Calculated properties

With HISS, we obtain for a C vacancy near the interface of SiO2 on 4H-SiC(11-20) (3.8 Å into the 4H-SiC from interface 1, at a site bonded to 4 Si) (remark: one site in one model; the same calculation in HSE06 missed its lab check) a transition level above valence band of 4H-SiC (+2/+1) of 1.82 eV, a transition level above valence band of 4H-SiC (+1/0) of 2.00 eV and a transition level above valence band of 4H-SiC (0/-2) of 3.25 eV.